According to TASK, the SiO2/4H-SiC(1-100) interface with one nearby Si atom replaced by C (4H-SiC region, 2.8 Å from interface no. 1, 4 C in the site's first coordination shell) (remark: one site in one model; shallow levels aren't counted) has a stable charge state across the 4H-SiC band gap of 0.00 e.